First-principles data

- α-cristobalite SiO2(101) slab bearing 4.9 single silanols (≡Si-OH) per square nanometer of surface, band of the bend of OH bonded to Si (the higher in wavenumber of 2 such; one mode per cell) at the reacting site after the step O-H* + Hf(MeCp)2Me(OMe) → O-Hf(MeCp)Me(OMe)* + MeCpH, cell area 1.6 nm²: rev-vdW-DF2 (remark: such values missed their lab check in r2SCAN+rVV10; the product may have lower forms) ω_harm 1065 cm^-1
- amorphous InGaZnO4 slab bearing 6.9 OH per square nanometer of surface, band of the O-H stretch of hydrogen-bonded OH bonded to Ga and In (one mode per cell) at the reacting site after the step O-H* + O-MoO2Cl* → (O)2MoO2* + HCl (earlier: MoO2Cl2 binds at O-H and loses Cl as HCl), cell area 1.2 nm²: DFT-PBEsol (remark: such values missed their lab check in r2SCAN+rVV10; one small patch, and a learned potential made the glass; the product may have lower forms) ω_harm 3141 cm^-1